Co1 Ir8 (space group I4/mmm) was studied in r2SCAN + spin-orbit coupling, where its m$_{orb}$(Co) for M ∥ c equals 0.064 μB and its μ$_{orb}$ of Co (spins ∥ a) equals 0.055 μB.
Within r2SCAN + spin-orbit coupling, Ni1 Pd9 Pt2 (space group P4/mmm) is found to have a m$_{orb}$(Pt) for M ∥ c of 0.150 μB and a μ$_{orb}$ of Pt (spins ∥ a) of 0.182 μB.
Cr1 Ir9 V2 (space group P4/mmm) was studied in r2SCAN + spin-orbit coupling, where its m$_{orb}$(V) for M ∥ c equals -0.010 μB and its μ$_{orb}$ of V (spins ∥ a) equals -0.014 μB.
Within r2SCAN + spin-orbit coupling, Ir1 Mn1 Pt1 Rh1 (space group Pmmm) is found to have an orbital moment μ$_{L}$ of Mn for b-axis magnetisation of 0.039 μB and a μ$_{orb}$ of Mn (spins ∥ a) of 0.038 μB.
Within r2SCAN + spin-orbit coupling, Co2 Cr1 Ge1 (space group P4/mmm) is found to have a m$_{orb}$(Co) for M ∥ c of 0.019 μB.
Within r2SCAN + spin-orbit coupling, Ni2 Pt5 Zn1 (space group Pbam) is found to have a μ$_{orb}$ of Ni (spins ∥ a) of 0.019 μB and a m$_{orb}$(Ni) for M ∥ c of -0.001 μB.
C2 La1 Mn1 (space group Cc) was studied in r2SCAN + spin-orbit coupling, where its La orbital moment for magnetization along [2 0 $\bar{1}$] equals -0.009 μB, its Mn orbital moment for magnetization along [2 0 $\bar{1}$] equals 0.009 μB, its m$_{orb}$(La) for M ∥ [1 0 0.95] equals -0.006 μB and its m$_{orb}$(Mn) for M ∥ [1 0 0.95] equals 0.008 μB.
Within r2SCAN + spin-orbit coupling, Mn1 Ni1 Te4 (space group P2/m) is found to have a m$_{orb}$(Ni) for M ∥ [1 0 0.21] of 0.008 μB, a m$_{orb}$(Mn) for M ∥ [1 0 0.21] of 0.062 μB, a m$_{orb}$(Ni) for M ∥ [−0.30 0 1] of 0.006 μB and a m$_{orb}$(Mn) for M ∥ [−0.30 0 1] of 0.051 μB.
Within r2SCAN + spin-orbit coupling, Ba1 Mn1 S5 Y2 (space group I4/mcm) is found to have a m$_{orb}$(Mn) for M ∥ c of 0.006 μB and a μ$_{orb}$ of Mn (spins ∥ a) of 0.007 μB.
Within r2SCAN + spin-orbit coupling, Cr1 Mn2 Pt9 (space group P4/mmm) is found to have a m$_{orb}$(Cr) for M ∥ c of 0.097 μB and a m$_{orb}$(Mn) for M ∥ c of 0.029 μB.
Within r2SCAN + spin-orbit coupling, Fe3 Ga1 Sc2 (space group R$\bar{3}$m) is found to have a m$_{orb}$(Fe) for M ∥ c of 0.052 μB and a μ$_{orb}$ of Fe (spins ∥ a) of 0.044 μB.
Within r2SCAN + spin-orbit coupling, Fe2 Si5 Ti4 (space group Ibam) is found to have a μ$_{orb}$ of Fe (spins ∥ a) of 0.045 μB and a m$_{orb}$(Fe) for M ∥ c of 0.046 μB.
Within r2SCAN + spin-orbit coupling, Ga1 Mg1 Mn1 (space group P2$_{1}$/m) is found to have a m$_{orb}$(Mn) for M ∥ [1 0 0.68] of 0.012 μB and an orbital moment μ$_{L}$ of Mn for b-axis magnetisation of 0.011 μB.
Within r2SCAN + spin-orbit coupling, Fe1 Nb1 Ni1 Rh1 (space group Pmmm) is found to have a μ$_{orb}$ of Fe (spins ∥ a) of 0.055 μB and a μ$_{orb}$ of Rh (spins ∥ a) of 0.010 μB.
Ni2 Pt1 Rh1 (space group I4/mmm) was studied in r2SCAN + spin-orbit coupling, where its m$_{orb}$(Rh) for M ∥ c equals 0.056 μB, its m$_{orb}$(Pt) for M ∥ c equals 0.098 μB, its μ$_{orb}$ of Ni (spins ∥ a) equals 0.034 μB and its μ$_{orb}$ of Rh (spins ∥ a) equals 0.064 μB.
Within r2SCAN + spin-orbit coupling, Ag1 Cl6 Mn1 Sc1 (space group P$\bar{3}$1c) is found to have a m$_{orb}$(Mn) for M ∥ c of 0.005 μB and a Mn orbital moment for magnetization along [1 $\bar{1}$ 0] of 0.004 μB.